{"formula": "La2IrAu", "sg": "P21/m", "xc": "r²SCAN", "energy of decomposition with release of solid lanthanum [eV per La atom]": 1.08}